Computed values

| formula | symmetry | theory | remark | result |
|---|---|---|---|---|
| monoclinic CdCu<sub>2</sub>SiSe<sub>3</sub>S | Cm, #8 | DFT (r2SCAN) | no self-trapped carrier was found | hole self-trapping energy 0.00 eV |
| rhombohedral NbInO<sub>3</sub> | R-3, #148 | r2SCAN+rVV10 | no self-trapped carrier was found | hole self-trapping energy 0.00 eV |
| BaZn2O3 | Cmc21 | DFT (r2SCAN) | - | hole self-trapping energy 0.06 eV; depth of the self-trapped hole's level 0.86 eV; depth of the level of a hole self-trapped on O 0.00 eV |
| monoclinic SnZnCu<sub>2</sub>Te<sub>2</sub>Se<sub>2</sub> | C2, #5 | DFT (r2SCAN) | no self-trapped carrier was found | hole self-trapping energy 0.00 eV |
| Zn2HfO4 | P4122 | DFT (r2SCAN) | - | hole self-trapping energy 0.524 eV; depth of the self-trapped hole's level 1.37 eV |
| NaNdO2 | R-3m | DFT (r2SCAN) | - | hole self-trapping energy 0.627 eV; depth of the self-trapped hole's level 1.66 eV |
| two-layer pseudowollastonite (calcium metasilicate) | - | DFT (r2SCAN) | - | hole self-trapping energy 1.049 eV; depth of the self-trapped hole's level 2.72 eV |
| monoclinic Al<sub>2</sub>GaTe<sub>3</sub> | C2/m, #12 | r2SCAN+rVV10 | no self-trapped carrier was found | hole self-trapping energy 0.00 eV |